Calculated properties

Ac4SbTe7 (P-4m2) by r2SCAN+rVV10, from the Fermi surface → directionally averaged Drude plasma energy 4.63 eV
BaZnSi (P6_3/mmc) by r2SCAN, from the Fermi surface → directionally averaged Drude plasma energy 2.05 eV
Tl2Ni3IrTe6 (P-3m1) by r2SCAN+rVV10, from the Fermi surface → directionally averaged Drude plasma energy 2.54 eV
Th3Pd5 (P-62m) by r2SCAN+rVV10, from the Fermi surface → directionally averaged Drude plasma energy 3.40 eV
CuZr2Te4 (Fd-3m) by r2SCAN, from the Fermi surface → directionally averaged Drude plasma energy 2.70 eV
Nb3Pt (Cm) by r2SCAN, from the Fermi surface → directionally averaged Drude plasma energy 2.06 eV
NaMo6Se6S2 (R-3) by r2SCAN, from the Fermi surface → directionally averaged Drude plasma energy 1.08 eV
ZrSiTe (P4/nmm) by r2SCAN+rVV10, from the Fermi surface → directionally averaged Drude plasma energy 3.42 eV
KAu2Cd3Sb (P4/nmm) by r2SCAN+rVV10, from the Fermi surface → directionally averaged Drude plasma energy 4.23 eV
Ca3NiGa3Ge2 (P-62m) by PBE, from the Fermi surface → directionally averaged Drude plasma energy 3.31 eV
YNiGe3 (Cmmm) by r2SCAN, from the Fermi surface → directionally averaged Drude plasma energy 4.11 eV
Cs3Zr4Se8 (R-3m) by r2SCAN+rVV10, from the Fermi surface → directionally averaged Drude plasma energy 2.96 eV